DFT results

| Crystal | Space group | System | Theory | Number of singly occupied orbitals in the +1 charge state | Number of singly occupied orbitals in the 0 charge state | Number of singly occupied orbitals in the -1 charge state |
|---|---|---|---|---|---|---|
| h-BN | P63/mmc, #194 | substitutional Sr impurity at the B site | r²SCAN+rVV10 with HSE06 band edges | 2 | 1 | 0.00 |